crystal; space group; system; functional; result; experiment
AlGaMgO4; R3m, No. 160; -; PBEsol; "lowest optical phonon at the zone centre (negative if imaginary) 129.5 cm⁻¹; mean electronic relative permittivity 3.520; long-wavelength refractive index (mean over directions) 1.876; birefringence (extraordinary less ordinary index) 0.000"; -
W3MoSe4Te4; Cm; -; MACE-MPA-0+D3(BJ) (machine-learned potential); lowest optical phonon at the zone centre (negative if imaginary) 20.67 cm⁻¹; -
rutile FeF2; -; +2.25% shear strain between [110] and [001]; MACE-MPA-0 (machine-learned potential); lowest optical phonon at the zone centre (negative if imaginary) 71.56 cm⁻¹; -
AgNiCu2; P4mm, No. 99; -; SevenNet-l3i5 (machine-learned potential); lowest optical phonon at the zone centre (negative if imaginary) 83.69 cm⁻¹; -
PbGeSi6; P3m1, No. 156; -; PET-MAD-S 1.6 (machine-learned potential); lowest optical phonon at the zone centre (negative if imaginary) 45.30 cm⁻¹; -
yuanjiangite (AuSn); -; -; r2SCAN; lowest optical phonon at the zone centre (negative if imaginary) 49.05 cm⁻¹; -
fluorite CaF2; -; +2% biaxial strain in the (001) plane; PBE; "lowest optical phonon at the zone centre (negative if imaginary) 213.5 cm⁻¹; mean electronic relative permittivity 2.237; long-wavelength refractive index (mean over directions) 1.496; birefringence (extraordinary less ordinary index) -0.010"; "CaF2 (Fm-3m): size of the birefringence = 0.0025 (evaporated film, from columnar microstructure, optic axis normal to film); unstrained CaF2 (fluorite, Fm-3m): electronic permittivity = 2.06 (above 10^12 Hz); unstrained CaF2 (fluorspar, Fm-3m): refractive index = 1.434 (at 589 nm)"
InGa2P3; P3m1; -3.6% biaxial strain in the (11-20) plane; PET-OMAD-S (machine-learned potential); lowest optical phonon at the zone centre (negative if imaginary) 45.11 cm⁻¹; -
ordered Cd0.5Hg0.5Br2; C2/m, No. 12; -; PBE+D3(BJ); "lowest optical phonon at the zone centre (negative if imaginary) 34.43 cm⁻¹; mean electronic relative permittivity 4.647; long-wavelength refractive index (mean over directions) 2.156"; -
hexagonal Na3Sb; P63/mmc; +1.6% biaxial strain in the (0001) plane; RPBE; lowest optical phonon at the zone centre (negative if imaginary) 37.58 cm⁻¹; -
AlN; Fm-3m; -0.8% biaxial strain in the (111) plane; MEAM (force field); lowest optical phonon at the zone centre (negative if imaginary) 464.5 cm⁻¹; -
CdHg7S6Te2; P3m1, No. 156; -; Stillinger-Weber (force field); lowest optical phonon at the zone centre (negative if imaginary) 18.54 cm⁻¹; -
GaSc5N6; P-6m2, No. 187; -; PET-OMat-S+D3(BJ) (machine-learned potential); lowest optical phonon at the zone centre (negative if imaginary) 123.7 cm⁻¹; -
ordered CsCl0.5Br0.5; Fm-3m, No. 225; -; PBEsol; "lowest optical phonon at the zone centre (negative if imaginary) 59.17 cm⁻¹; mean electronic relative permittivity 3.068; long-wavelength refractive index (mean over directions) 1.752; birefringence (extraordinary less ordinary index) 0.000"; -
MoTe2; -; atomically thin sheet, +4.8% uniaxial strain along a shortest lattice vector; PBE; lowest optical phonon at the zone centre (negative if imaginary) 108.8 cm⁻¹; -
K2NiF4-type Ba2SnO4; -; -1.5% biaxial strain in the (001) plane; PET-OMat-S (machine-learned potential); lowest optical phonon at the zone centre (negative if imaginary) 84.32 cm⁻¹; -
GeSiP2O; Cc; -; SevenNet-l3i5 (machine-learned potential); lowest optical phonon at the zone centre (negative if imaginary) 84.07 cm⁻¹; -
CuAu-ordered In0.5Ga0.5Sb; P-4m2, No. 115; +1.8% shear strain between [110] and [001]; PBEsol; lowest optical phonon at the zone centre (negative if imaginary) 41.68 cm⁻¹; -
Al4TeSeS2; P3m1; -; PET-OMat-S+D3(BJ) (machine-learned potential); lowest optical phonon at the zone centre (negative if imaginary) -28.76 cm⁻¹; -
PbSiO4; I-4, No. 82; -; PBEsol; lowest optical phonon at the zone centre (negative if imaginary) 114.8 cm⁻¹; -
InAsO4; Cmmm, No. 65; -; MACE-MPA-0 (machine-learned potential); lowest optical phonon at the zone centre (negative if imaginary) 82.53 cm⁻¹; -
Ti3W2VN6; Amm2, No. 38; -; PET-OMat-S (machine-learned potential); lowest optical phonon at the zone centre (negative if imaginary) 136.0 cm⁻¹; -
ordered Cd0.5Hg0.5S; P-4m2, No. 115; +1% uniaxial strain along [110]; Stillinger-Weber (force field); lowest optical phonon at the zone centre (negative if imaginary) 102.2 cm⁻¹; -
ordered Mg0.2Zn0.8S; R3m, No. 160; -; SevenNet-0 (machine-learned potential); lowest optical phonon at the zone centre (negative if imaginary) 46.37 cm⁻¹; -